Simulation summary

Cd2MgN4W (I-42m) was studied in DFT (PBEsol), where its elastic constant C13 equals 110.1 GPa, its elastic constant C33 equals 180.0 GPa, its elastic constant C44 equals 52.18 GPa, its Poisson's ratio (Hill average) equals 0.346, its longitudinal speed of sound in a polycrystal equals 5.161 km/s and its transverse speed of sound in a polycrystal equals 2.503 km/s. Within DFT (PBEsol), Al4As3GaP2 (I-4m2) is found to have an elastic constant C13 of 57.67 GPa, an elastic constant C33 of 116.9 GPa, an elastic constant C44 of 54.88 GPa, a Poisson's ratio (Hill average) of 0.266, a Vickers hardness (empirical estimate) of 6.472 GPa and a longitudinal speed of sound in a polycrystal of 6.165 km/s. Within DFT (PBEsol), HfPd2Pt (P4/mmm) is found to have an elastic constant C13 of 162.1 GPa, an elastic constant C33 of 329.5 GPa, an elastic constant C44 of 123.8 GPa, a Poisson's ratio (Hill average) of 0.293, a longitudinal speed of sound in a polycrystal of 4.833 km/s and a transverse speed of sound in a polycrystal of 2.616 km/s. Within optB88-vdW, Li2BaCaSb2 (P-3m1) is found to have an elastic constant C13 of 18.40 GPa, an elastic constant C33 of 60.26 GPa, an elastic constant C44 of 30.03 GPa, a Poisson's ratio (Hill average) of 0.182, a longitudinal speed of sound in a polycrystal of 4.181 km/s and a transverse speed of sound in a polycrystal of 2.605 km/s. CuTi3Zn2 (P4mm) was studied in DFT (PBEsol), where its elastic constant C13 equals 117.4 GPa, its elastic constant C33 equals 156.6 GPa, its elastic constant C44 equals 99.57 GPa, its largest spin moment on one atom equals 0.300 μB, its Drude plasma energy (mean over directions) equals 4.179 eV and its Drude plasma energy (in the basal plane) equals 4.551 eV. BaLa2Se5Zn (I4/mcm) was studied in DFT (PBEsol), where its elastic constant C13 equals 35.52 GPa, its elastic constant C33 equals 95.01 GPa, its elastic constant C44 equals 27.44 GPa, its Poisson's ratio (Hill average) equals 0.281, its longitudinal speed of sound in a polycrystal equals 3.844 km/s and its transverse speed of sound in a polycrystal equals 2.122 km/s. Within hybrid DFT (HSE06), PtTa (P4/nmm) is found to have an elastic constant C13 of 191.8 GPa, an elastic constant C33 of 362.6 GPa, an elastic constant C44 of 143.9 GPa and a Poisson's ratio (Hill average) of 0.315. Within DFT (PBEsol), CdPb3Se2Te2 (R3m) is found to have an elastic constant C13 of 41.48 GPa, an elastic constant C33 of 71.29 GPa, an elastic constant C44 of 27.01 GPa, a Poisson's ratio (Hill average) of 0.325, a longitudinal speed of sound in a polycrystal of 3.123 km/s and a transverse speed of sound in a polycrystal of 1.591 km/s.